Task: estimate the r2SCAN+rVV10 result for Ba6As2ON (space group #14).
Answer: Ba 5d partial density of states at the Fermi level per eV per Ba atom 0.63, As 4s partial density of states at the Fermi level per eV per As atom 0.016, As 4p partial density of states at the Fermi level per eV per As atom 0.047, O 2p partial density of states at the Fermi level per eV per O atom 0.010 and N 2p partial density of states at the Fermi level per eV per N atom 0.020

Q: What does r2SCAN give for Mg4GeS6 (space group #9)?
A: The E above hull is 60 meV/atom, the cohesive energy of the solid is 3.88 eV per atom and the mass per unit volume is 2.47 g/cc.